formula & space group & case & theory & remark & result \\
\hline
MoO$_2$Br$_2$ on silicon-terminated tetragonal MoSi$_2$(112) with a pre-existing N(CH$_3$)$_2$ coverage of 4.0 per nm² & - & simulation cell of 1.24 nm² in the surface plane & rev-vdW-DF2 & the surface itself rearranges & nearest surface Si distance from adsorbate Mo 2.54 angstrom; shortest adsorbate-surface Mo-Mo bond length 3.05 angstrom; nearest surface Si distance from adsorbate Br 2.38 angstrom; nearest surface Si distance from adsorbate O 1.74 angstrom; nearest surface Mo distance from adsorbate O 2.08 angstrom; maximum Mo-Br bond length within the adsorbate 2.75 angstrom \\
thermal ALD of CuAl2 on Al/Cu-terminated θ-CuAl2(101) from [Cu(iPr-amd)]2, then AlCl3, then H2 & - & doses: 10 Pa for 2 s then 100 Pa for 10 s then 100 Pa for 10 s, with 5 s purges, iPr-amd: N,N'-diisopropylacetamidinate & a mean-field microkinetic model on r2SCAN+rVV10//rev-vdW-DF2 (worse than guessing on published processes) & this model missed its lab check; growth from the precursor alone may be false; the precursor already loosens a ligand as it lands; the model has no sink for the precursor's carbon, so any that stays limits growth; saturation is unsure, as dense layers rebuild the surface; no growth of CuAl2; that may be false, as this functional puts deposition too far uphill; not yet steady & net number of Al atoms deposited per unit area per cycle at 200 °C 0.00 atoms/nm²; net number of Cu atoms deposited per unit area per cycle at 200 °C 0.14 atoms/nm² \\
W & Im-3m, cubic & periodically ordered alloy containing 1 Au_W per 16 W lattice sites, charge-neutral W$_{15}$Au cell with Pm-3m symmetry, uniaxial tensile loading along [100], all other stress components relaxed to zero & DFT-r2SCAN & - & true stress at 1% elongation 3.44 GPa; true stress at 2.5% elongation 8.09 GPa; true stress at 5% elongation 14.5 GPa; true stress at 7.5% elongation 19.1 GPa; true stress at 10% elongation 21.4 GPa; true stress at 12.5% elongation 22.1 GPa \\
an O vacancy with added NH near the interface of amorphous Al2O3 on β-Ga2O3(-201) & - & 1.1 Å into the amorphous Al2O3 from interface 1 & DFT-r2SCAN & one site in one model; a lower structure may be missing; not checked against measurements & passivation reaction energy (negative if exothermic) exchanging atoms with N2 molecules and H2 molecules (Fermi level at mid-gap of β-Ga2O3) -1.51 eV; passivation reaction energy (negative if exothermic) from NH3, releasing H2 (Fermi level at mid-gap of β-Ga2O3) -0.52 eV \\